r2SCAN gives intermetallic ScRhPtCu (space group F-43m, cubic) a CIELAB lightness L* of 82, a CIE a* of -1, a b* of 11 and a metric chroma C*ab of 11.
r2SCAN+rVV10 shifted to the HSE06 gap predicts that strontium antimonide (Sr2Sb3) (space group P21/c, monoclinic) has a long-wavelength refractive index of 4.49, an electronic dielectric constant of 20.2, a n at 589 nm of 3.55, a birefringence in the long-wavelength limit of 0.197, an optical birefringence at 589 nm of 0.703 and a photon energy at which the direct absorption coefficient reaches 1 μm⁻¹ of 0.77 eV.